First-principles data

formula	symmetry	case	method	remark	result
2H-WSe2	P63/mmc	interstitial Ru	HSE	-	emission linewidth at 300 K for electron capture by the +1 charge state 0.19 eV
(100) monoclinic GaAlO$_{3}$ surface	-	O termination above AlO, from the bulk band edges	r²SCAN	-	ionization energy 7.06 eV
YCu$_{6}$O$_{8}$	No. 225	dilute Co dopant	r²SCAN	it replaces Cu; with a chemical potential of -0.44 eV for the replaced atom	enthalpy of solution from the pure element -1.22 eV
Gd2Cu2In	P4/mbm	(110) surface, ending in half a plane of Gd over 2 In and, on the other side, ending in half a plane of Gd over Cu	r²SCAN	-	avg. surface energy γ$_{s}$ 1.32 J m-2; mean direction-averaged surface stress (tensile positive) 1.0 N/m
Mn$_{0.25}$Pb$_{0.75}$Se	No. 225	statistically disordered mixed crystal	r2SCAN+rVV10	-	E$_{form}$ -0.68 eV per atom
BaIr	R-3m	-	r2SCAN+rVV10	-	single-layer total magnetization 0.57 μB per formula unit; monolayer thickness between outermost atomic centers 4.08 Å; monolayer strain on release from the crystal 0.8 %; basal spacing of the crystal 8.59 Å; closest atomic contact between neighboring layers 5.03 Å
rock-salt BaS	Fm-3m	N on S's site, in the growth that favours it most	r2SCAN+rVV10 with HSE06 band edges	further charges may be stable	midgap formation energy 1.53 eV
CsSm(CO$_{3}$)$_{2}$	No. 15	electron trapped by its own lattice distortion	r²SCAN	-	energy gain of the trapped state over the delocalized state 0.79 eV; depth of the level below the bottom of the conduction band 3.19 eV; lattice distortion energy 2.40 eV
(10-11) delafossite KCeS$_{2}$ surface	-	half a layer of K termination above S	r2SCAN+rVV10	-	specific surface energy 0.74 J m-2
(100) ordered Ba$_{0.25}$Sr$_{0.75}$O surface	No. 221	BaSrO$_{2}$ termination above Sr$_{2}$O$_{2}$, from the bulk band edges	HSE	-	ionization energy 3.39 eV
β-gallia	-	Be replacing Ga adjacent to Zn replacing Ga	HSE	the host may rearrange around Be_Ga–Zn_Ga(+2); the host may rearrange around Be_Ga–Zn_Ga(+1)	(2+/+) level relative to the valence band maximum 0.43 eV; (2+/+) level's depth below the conduction band minimum 3.75 eV
BaSi$_{6}$N$_{8}$	No. 44	Si vacancy, crystallographic site 4d, (x, y, z) = (0, 0.37, 0.48)	HSE	-	(2-/3-) level relative to the valence band maximum 2.95 eV; (2-/3-) level's depth below the conduction band minimum 1.57 eV; (3-/4-) level relative to the valence band maximum 4.09 eV; (3-/4-) level's depth below the conduction band minimum 0.43 eV
(112) YPt$_{2}$Si$_{2}$ surface	No. 129	PtSi termination above Y$_{2}$Pt$_{2}$Si$_{2}$	r²SCAN	-	average surface stress (f$_{xx}$ + f$_{yy}$)/2 (positive in tension) 2.1 N/m
ordered zincblende In$_{0.5}$Ga$_{0.5}$As	-	migration of the S$_\text{As}$–V$_\text{As}$ pair, +2 charge state	r²SCAN	The search reached its limit of time before it had tried every likely hop, so a lower path is likelier than usual; The guest and the vacancy have formal charges of one sign, so they may repel, and be kept together only by the definition; this method missed its lab check	migration energy along the [0 1 0] direction 2.32 eV
(001) LaPdIn$_{5}$ surface	No. 123	half a layer of Pd termination above 2 In	r²SCAN	-	average surface stress (f$_{xx}$ + f$_{yy}$)/2 (positive in tension) 0.2 N/m
(112) CaIr$_{2}$ZnSi surface	No. 129	Si termination above Ir	r²SCAN	-	average surface stress (f$_{xx}$ + f$_{yy}$)/2 (positive in tension) 1.4 N/m